Within DFT (PBE), an isolated sheet of VSe<sub>2</sub> (under an in-plane biaxial strain of +0.5%) (remark: not the ground state; doubtful) is found to have an electronic density of states near the Fermi level (within about 0.2 eV) of 0.489 states/eV per atom, a spin polarisation in the vicinity of the Fermi level of -10.13 % and a largest atomic spin magnetic moment of 0.718 Bohr magnetons.

K<sub>2</sub>Br<sub>3</sub> [R-3c, No. 167] (2 GPa) was studied in DFT (PBE) (remark: doubtful), where its electronic density of states near the Fermi level (within about 0.2 eV) equals 0.820 states/eV per atom.

PtSeTe [P3m1, No. 156] was studied in DFT-LDA, where its electronic density of states near the Fermi level (within about 0.2 eV) equals 0.333 states/eV per atom and its mean carrier speed at the Fermi energy equals 5.548 10⁵ m/s.

Cr<sub>3</sub>Fe<sub>3</sub>Ge<sub>2</sub> [Amm2, No. 38] ([100]–[010] shear strain: +4.5%) was studied in DFT (PBEsol), where its electronic density of states near the Fermi level (within about 0.2 eV) equals 0.942 states/eV per atom, its spin polarisation in the vicinity of the Fermi level equals -0.12 %, its largest atomic spin magnetic moment equals 1.935 Bohr magnetons, its total energy per atom referenced to zero strain equals 4.488 meV/atom and its shearing stress (τ) equals 2.619 GPa.

ZrTa<sub>3</sub>Si<sub>4</sub> [Pmm2, No. 25] was studied in DFT (PBE), where its electronic density of states near the Fermi level (within about 0.2 eV) equals 0.436 states/eV per atom.

Within DFT (PBE), Sb<sub>2</sub>S<sub>2</sub>Te [I4/mmm, No. 139] (1.5 GPa) (remark: doubtful) is found to have an electronic density of states near the Fermi level (within about 0.2 eV) of 0.131 states/eV per atom.

Within r2SCAN meta-GGA, YCd<sub>3</sub> [Fm-3m, No. 225] (4 GPa) is found to have an electronic density of states near the Fermi level (within about 0.2 eV) of 0.287 states/eV per atom and a mean carrier speed at the Fermi energy of 9.238 10⁵ m/s.

In<sub>2</sub>GaP<sub>2</sub>Bi [P3m1, No. 156] (under biaxial strain of -1.5% in the (0001) plane, other dimensions fixed) was studied in MS2, where its electronic density of states near the Fermi level (within about 0.2 eV) equals 0.027 states/eV per atom.

Within DFT (PBE), SnPt<sub>3</sub> [Pm-3m, No. 221] (lattice fixed to that of VPt<sub>3</sub>) is found to have an electronic density of states near the Fermi level (within about 0.2 eV) of 0.278 states/eV per atom.

Within rev-vdW-DF2, MoReS<sub>3</sub>Se [P3m1, No. 156] is found to have an electronic density of states near the Fermi level (within about 0.2 eV) of 0.416 states/eV per atom.

LaPt<sub>5</sub> [P6/mmm, No. 191] (under biaxial strain of +3% in the (0001) plane, other dimensions fixed) was studied in PW91 (remark: doubtful), where its electronic density of states near the Fermi level (within about 0.2 eV) equals 0.676 states/eV per atom.

Within AM05, CuO [P42/mmc] is found to have an electronic density of states near the Fermi level (within about 0.2 eV) of 0.548 states/eV per atom and a mean carrier speed at the Fermi energy of 3.029 10⁵ m/s.

LaPt<sub>2</sub>GeGa [Pmm2, No. 25] was studied in DFT (PBEsol), where its electronic density of states near the Fermi level (within about 0.2 eV) equals 0.549 states/eV per atom.

ordered Zr<sub>0.5</sub>Ti<sub>0.5</sub>Si<sub>2</sub> [F222, No. 22] ((010) in-plane biaxial strain of +1.6%) was studied in r2SCAN meta-GGA, where its electronic density of states near the Fermi level (within about 0.2 eV) equals 0.338 states/eV per atom, its total energy per atom referenced to zero strain equals 9.675 meV/atom and its half-trace of the in-plane stress tensor (compression negative) equals 6.183 GPa.

L12 ScAl<sub>3</sub> was studied in DFT (PBEsol), where its electronic density of states near the Fermi level (within about 0.2 eV) equals 0.342 states/eV per atom and its mean carrier speed at the Fermi energy equals 6.959 10⁵ m/s.

Within DFT-LDA, AlNbAs<sub>2</sub>Cl<sub>2</sub> [P2/m, No. 10] (remark: doubtful) is found to have an electronic density of states near the Fermi level (within about 0.2 eV) of 0.477 states/eV per atom.

rock-salt ZrN (uniaxial strain ∥ [111]: +1%) was studied in DFT (PBEsol), where its electronic density of states near the Fermi level (within about 0.2 eV) equals 0.326 states/eV per atom, its mean carrier speed at the Fermi energy equals 10.30 10⁵ m/s, its total energy per atom referenced to zero strain equals 1.197 meV/atom and its uniaxial stress σ (positive in tension) equals 3.312 GPa.

As measured, Ho (P63/mmc) has an ordered moment of 10 μB (hcp, for Ho, neutron diffraction). Ho [P63/mmc] was studied in DFT (PBE), where its electronic density of states near the Fermi level (within about 0.2 eV) equals 5.150 states/eV per atom, its mean carrier speed at the Fermi energy equals 0.852 10⁵ m/s, its spin polarisation in the vicinity of the Fermi level equals -64.34 % and its largest atomic spin magnetic moment equals 3.481 Bohr magnetons.

Ag<sub>2</sub>AuSn [Pm, No. 6] (lattice fixed to that of Ag<sub>2</sub>CuSn) was studied in DFT (PBEsol), where its electronic density of states near the Fermi level (within about 0.2 eV) equals 0.273 states/eV per atom.

Within DFT (PBEsol), MnAuP [P-62m] (on the lattice of MnNiP) is found to have an electronic density of states near the Fermi level (within about 0.2 eV) of 0.460 states/eV per atom, a spin polarisation in the vicinity of the Fermi level of -62.13 % and a largest atomic spin magnetic moment of 1.335 Bohr magnetons.

Within DFT-LDA, SnCuO<sub>2</sub> [P4mm, No. 99] (4 GPa) is found to have an electronic density of states near the Fermi level (within about 0.2 eV) of 0.530 states/eV per atom and a mean carrier speed at the Fermi energy of 3.350 10⁵ m/s.

TaWN<sub>2</sub> [Pmm2, No. 25] ((100) in-plane biaxial strain of +3%) was studied in DFT-LDA, where its electronic density of states near the Fermi level (within about 0.2 eV) equals 0.422 states/eV per atom and its mean carrier speed at the Fermi energy equals 4.667 10⁵ m/s.

BeAu<sub>2</sub>SiC<sub>2</sub> [P-6m2, No. 187] was studied in r²SCAN+rVV10, where its electronic density of states near the Fermi level (within about 0.2 eV) equals 0.349 states/eV per atom.

Within DFT (PBE), ZnAl<sub>2</sub> [P-3m1, No. 164] (under biaxial strain of -3% in the (0001) plane, other dimensions fixed) is found to have an electronic density of states near the Fermi level (within about 0.2 eV) of 0.349 states/eV per atom, a mean carrier speed at the Fermi energy of 12.54 10⁵ m/s, a total energy per atom referenced to zero strain of 21.78 meV/atom and a half-trace of the in-plane stress tensor (compression negative) of -7.245 GPa.

Within AM05, HfPdTe<sub>2</sub>S<sub>2</sub> [P2/m, No. 10] is found to have an electronic density of states near the Fermi level (within about 0.2 eV) of 0.312 states/eV per atom.

TaMoAs2Cl2 [P-6m2] was studied in DFT-LDA, where its electronic density of states near the Fermi level (within about 0.2 eV) equals 0.614 states/eV per atom.

Within r2SCAN meta-GGA, Ta2Se5 [Cmmm] is found to have an electronic density of states near the Fermi level (within about 0.2 eV) of 0.567 states/eV per atom.

V2SSe3 [P3m1] (-1% biaxial strain in the (0001) plane) was studied in DFT (PBE), where its electronic density of states near the Fermi level (within about 0.2 eV) equals 0.441 states/eV per atom, its spin polarisation in the vicinity of the Fermi level equals -17.65 % and its largest atomic spin magnetic moment equals 0.745 Bohr magnetons.

Within DFT (PBE), SrNi<sub>2</sub>Ge<sub>2</sub> [I4/mmm, No. 139] is found to have an electronic density of states near the Fermi level (within about 0.2 eV) of 0.643 states/eV per atom.

C15 Be<sub>2</sub>Cu was studied in r2SCAN meta-GGA, where its electronic density of states near the Fermi level (within about 0.2 eV) equals 0.146 states/eV per atom.

TaMo [R-3m, No. 166] was studied in DFT (PBEsol), where its electronic density of states near the Fermi level (within about 0.2 eV) equals 0.924 states/eV per atom and its mean carrier speed at the Fermi energy equals 5.789 10⁵ m/s.

Within TPSS, W<sub>3</sub>GeSi<sub>5</sub> [Cm, No. 8] is found to have an electronic density of states near the Fermi level (within about 0.2 eV) of 0.105 states/eV per atom.